DFT-r2SCAN predicts that a threefold-coordinated Si atom bonded to two Ge and one O close to the interface between a HfO2/SiO2 bilayer and Si0.75Ge0.25(001) epitaxially strained to Si (0.4 Å into the Si0.75Ge0.25 from interface 4, the lower (001) face of Si0.75Ge0.25 against SiO2, total charge +1, reaction: Si-H + H in a bond of the channel → bare Si + H2) (remark: one path at one site in one model; the same calculation in HSE06 missed its lab check) has a forward barrier of 1.22 eV, a reverse barrier of 0.85 eV and a reaction energy (final less initial state) of 0.37 eV.

r²SCAN+rVV10 predicts that a single Cu adatom on W(110) under 3% of biaxial tension (remark: this method missed its lab check on metal adatoms) has an adsorption energy from the free atom (negative if bound) of -3.999 eV.

HSE06 ΔSCF on r²SCAN geometries predicts that a Zn atom (neighbours O at 1.86, 1.87 and 1.92 Å; nearest metal Zn at 2.96 Å; 2.77 Å from the defect) at interstitial H (charge +1; as a hydroxyl; nearest metals Zn at 2.4 Å, Ga at 2.5 Å, Zn at 2.6 Å, Zn at 2.8 Å and Zn at 2.9 Å) in amorphous In-Ga-Zn oxide (In:Ga:Zn = 1:3:6) (remark: not checked against measurements; a learned potential made the glass; without the cell's charged background, about 0.2 eV higher per unit of positive charge) has a core-level Zn 2p binding-energy shift (relative to its element's mean in the defect-free film) of 0.53 eV.

optB88-vdW//rev-vdW-DF2 gives the reaction CH2* → CH* + H* on Ni/Si-terminated NiSi(010) (axes b < a < c) (remark: the same calculation in rev-vdW-DF2 missed its lab check) an activation barrier from the adsorbed reactant of 0.90 eV.

LAK on r²SCAN geometries predicts that an O atom (bonded to 2 Ga and 1 Zn; 3.10 Å from the defect) at an O vacancy holding one H (charge +1; as H on metal; the missing O was bonded to 3 In and 1 Ga; nearest metals Ga at 1.9 Å, In at 2.5 Å, In at 2.5 Å, In at 2.6 Å and Ga at 3.3 Å) in low-density amorphous InGaZnO4 (5.53 g/cm³) (remark: such values missed their lab check; a learned potential made the glass) has a quadrupole coupling C_Q of ¹⁷O of 5.29 MHz.

ωB97X-D3(BJ) predicts that the gas-phase insertion IrCl(CO)3 + SiCl2 → Ir(SiCl3)(CO)3 has a reaction entropy at 298 K and 1 bar of -176.0 J/(mol K) and a zero-point contribution to the reaction enthalpy of 5.3 kJ/mol.

HSE06 on r²SCAN geometries predicts that an In atom (bonded to 5 O; 3.86 Å from the defect) at interstitial H (charge -1; as H on metal; nearest metals In at 1.8 Å, In at 2.2 Å, Zn at 2.4 Å, In at 2.5 Å and In at 3.1 Å) in amorphous InGaZnO_x (In/Ga/Zn molar ratio 4/2/3) (remark: such values missed their lab check, which had only other elements; a learned potential made the glass; usually not the lowest form at this charge) has a quadrupole coupling C_Q of ¹¹⁵In of -136 MHz.

RPBE//r²SCAN+rVV10 gives the etch step HCl(g) → Cl (on 1 Zr) + H (on 1 O) (HCl splitting its H-Cl bond, starting over Zr and O) on fluorinated monoclinic ZrO2(-111), with 18.0 F per nm² (A_cell = 1.33 nm²) (remark: not checked against measurements; a higher saddle may lie on the way; the saddle covers only a later part of the step; the saddle covers only part of the step; the surface is metastable, as it has a lower form) a reverse barrier of -0.04 eV.

transition-state theory on optB88-vdW//r²SCAN+rVV10 predicts that the reaction Hacac → C5H7O2* + H* (by C-H scission, with the H going to the surface's N; Hacac = acetylacetone (enol)) on clean TiN(100) (cell footprint 1.16 nm², gas pressure set to 10 Pa) (remark: r2SCAN+rVV10 missed its lab check on sticking probabilities; the product can fall back, so it assumes a further step that takes 1 s; with estimated vibrations) has a log10 of the net rate per site in s⁻¹, ignoring competing reactions (150 °C) of -9.1, a log10 of the net rate per site in s⁻¹, ignoring competing reactions (250 °C) of -7.1, a log10 of the net rate per site in s⁻¹, ignoring competing reactions (350 °C) of -6.2 and a log10 of the net rate per site in s⁻¹, ignoring competing reactions (450 °C) of -7.1.

DFT-HSE06 predicts that Bi on the B site in hexagonal BN has a distance from the Bi atom to its nearest neighbour, N (charge +1) of 2.02 Å, a displacement of the Bi atom from the lattice site (charge +1) of 0.97 Å, a distance from the Bi atom to its nearest neighbour, N (charge 0) of 2.05 Å, a displacement of the Bi atom from the lattice site (charge 0) of 0.92 Å, a distance from the Bi atom to its nearest neighbour, N (charge -2) of 2.13 Å and a displacement of the Bi atom from the lattice site (charge -2) of 1.15 Å.

harmonic transition-state theory on optB88-vdW//rev-vdW-DF2 gives the reaction WF6* + Si* → WF5* + SiF* on Si-terminated tetragonal WSi2(112) (remark: the same calculation in rev-vdW-DF2 missed its lab check on barriers; the surface itself rearranges; DFT didn't follow the whole path) a log10 of the backward rate constant in s⁻¹ (300 °C, per site at unit coverages) of -0.6.

CCSD(T)//ωB97X-D3(BJ) predicts that gaseous WOI2 (name: diiodooxotungsten) (remark: not checked against measurements) has a vertical ionization energy of 8.13 eV, an adiabatic ionization energy of 8.14 eV and an adiabatic electron affinity of 2.16 eV.